According to r2SCAN+rVV10, CrNi5 (space group C2/m) has a bulk modulus of 205 GPa. According to r²SCAN, Rb2LiVO4 (space group Cmc21) has a bulk modulus of 38 GPa. According to r²SCAN, YNiAl$_4$ (space group Cmcm) has a bulk modulus of 100 GPa. According to r²SCAN, Cu$_2$CdGeTe$_3$S (space group Cm) has a bulk modulus of 56 GPa.